rev-vdW-DF2//r2SCAN+rVV10 run on α-quartz SiO2(0001) with 9.7 geminal silanols per nm², etch step (*O)SiCl3 + HF(g) → *OH + SiCl3F(g) (HF breaking the last Si-O back bond; once the site has reacted with 1 HCl), 1.44 nm² cell (remark: r2SCAN+rVV10 missed its lab check on barriers; a higher saddle may lie on the way) finished: activation energy from the adsorbed state = 1.24 eV, transition state energy ETS referenced to the free reactants = 0.83 eV, Ea,rev (from adsorbed products) = 1.79 eV
r2SCAN with half a core hole run on low-density amorphous InGaZnO4 (5.53 g/cm³), O atom (neighbours Ga at 1.88 Å (which has 4 O), Ga at 1.95 Å (4 O), Zn at 2.06 Å (4 O), Zn at 2.23 Å (5 O)), non-defective cell, melt-quench realization 2, spectrum broadened by 1 eV, photon energies calibrated using the experimental ZnO peak (remark: not checked against measurements; a learned potential made the glass) finished: O K-edge absorption cross section at the 1st of 2 peaks = 1.90 Mb, O K-edge XAS peak cross-section (peak 2 of 2) = 1.03 Mb